First-principles data

compound, space group, system, theory, remark, result
Pb2ZrTiO6, R3m, As on Ti's site, DD-RSH-CAM, this method missed its lab check, most positive stable charge 1 e; minimum stable charge state -1 e
vitreous Si₃N₄, -, "reaction Si-N + HF → Si-F + H-N of one molecule with one Si-N bond, at one 1.66 Å bond picked for a low product, with the attacked Si bonded to 4 N, and the leaving N to 2 Si at an angle of 113° to the bond, in the product", r2SCAN+rVV10, a learned potential made the glass; the molecule splits at another bond first; the attacked bond doesn't fully break, partial charge of the attacked silicon from Bader analysis 3.14 e; Bader charge of the leaving nitrogen -1.95 e; Bader charge of the fluorine from the molecule -0.88 e; q_Bader(transferred H) 0.43 e
bare Mo(110), -, "reaction Mo(PhEt)2 → C16H19Mo* + H* (by C-H scission; Mo(PhEt)2 = bis(ethylbenzene)molybdenum) at a full inhibitor layer of acetylacetone (enol) (bound by Hacac → C5H7O2* + ½ H2; 3.3 per nm²), 1.54 nm² cell, gas at 10 Pa", transition-state theory on rev-vdW-DF2//r2SCAN+rVV10, not checked against measurements; with estimated vibrations, "lg(k/s⁻¹) for the reaction starting from the adsorbed state, 250 °C -7.4"
gas-phase reaction Ru(iPr-amd)2(CO)2 + H2 → RuH(iPr-amd)(CO)2 + HiPr-amd, -, "iPr-amd: N,N'-diisopropylacetamidinato", transition-state theory on ωB97M-V//PBE0-D3(BJ), not checked against measurements; oxidative addition wasn't searched, log10 of the pseudo-first-order rate constant in s⁻¹ at 100 Pa of co-reactant and 200 °C -9.6; log10 of the pseudo-first-order rate constant in s⁻¹ at 100 Pa of co-reactant and 300 °C -7.2; log10 of the pseudo-first-order rate constant in s⁻¹ at 100 Pa of co-reactant and 400 °C -5.5
the gas-phase dissociative ionization e⁻ + Rh(SiH3)(CO)3 → Rh(SiH3)(CO)2⁺ + CO + 2 e⁻, -, -, B2GP-PLYP-D3(BJ)//ωB97X-D3(BJ), not checked against measurements, 0 K thermochemical limit for the reaction 9.48 eV
gaseous WMe3, -, name: trimethyltungsten, CCSD(T)//ωB97X-D3(BJ), not checked against measurements, VIE 7.22 eV; vertical electron affinity EA_v 0.36 eV; AEA 0.43 eV; VDE (anion) 0.40 eV
amorphous In-Zn-O with In:Zn = 1:3, -, "Zn atom (bonded to 4 O; 3.09 Å from the defect) at interstitial H (charge +1; as a hydroxyl; nearest metals Zn at 2.3 Å, In at 2.7 Å, Zn at 2.7 Å, Zn at 2.8 Å and In at 2.8 Å)", LAK on r2SCAN geometries, such values missed their lab check; a learned potential made the glass, ⁶⁷Zn NQCC (C_Q) 26.7 MHz
hydroxylated monoclinic HfO₂ (-111) facet with 2.3 terminal OH and 2.3 μ-OH groups per nm², -, "O atom (in C2H6HfO2; bonded to C and Hf, and to Hf of the surface) of the adsorbed product of the step O-H* + O-Hf(OMe)3* → (O)2Hf(OMe)2* + MeOH (earlier: Hf(OMe)4 monomer binds at O-H and loses OMe as MeOH), surface coverage 0.76 nm⁻²", HSE06 ΔSCF on r2SCAN+rVV10 geometries, not checked against measurements; the product may have lower forms, "binding-energy shift ΔE_b of the O 1s photoemission peak, with O attached to C and Hf in gaseous hafnium(IV) methoxide as the reference -0.44 eV"